Compound, Symmetry, Theory, ρ [g/cm^3], Average distance from each atom to its closest neighbor [Å]
orthorhombic AlInAsSb, Pmm2, DFT-PBEsol, 4.930, 2.584